Q: What does HSE06 give for La₃IrNi₂Zn₃ intermetallic (P-62m)?
A: The calculated band gap Eg is 0.0 eV.

Q: What does rVV10 give for a sheet of Ag2RuBr6 (R-3) (1 layer)?
A: The magnetic moment per atom is 0.2 Bohr magnetons per atom.

Q: What does rVV10 give for a 2D form of SnZrO₃ (tin zirconium oxide) (R-3) (2 layers)?
A: The energy of cleavage is 0.3 J/m2.

Task: estimate the LDA result for Li₂ReBr₆ (lithium rhenium bromide) (P-31m) (remark: not the ground state).
Answer: magnetic moment per atom 0.3 Bohr magnetons per atom